Calculated properties

Within rev-vdW-DF2, F$_2$/Rh(111), clean surface (coverage 1.01 per nm², reacted: split into 2 × F (on Rh), 1 F-F bond opened) is found to have a shortest bond length between an F atom of the adsorbate and an Rh atom of the surface of 2.22 angstrom.